Calculated properties

With r2SCAN, we obtain for a Zn atom (with a share of the trapped electrons; neighbours O at 1.98, 1.99 and 2.05 Å; nearest metal Ga at 2.51 Å; 1.45 Å from the defect) at an O vacancy (charge 0; the missing O was bonded to 2 Ga and 1 Zn; nearest metals Ga at 1.4 Å, Zn at 1.4 Å, Ga at 2.1 Å, Zn at 3.5 Å and Zn at 3.6 Å) in amorphous InGaZnO4 cooled from the melt at 3 K/ps (remark: such values missed their lab check; a learned potential made the glass) a quadrupole coupling C_Q of ⁶⁷Zn of -11.7 MHz and a field-gradient asymmetry η of 0.60.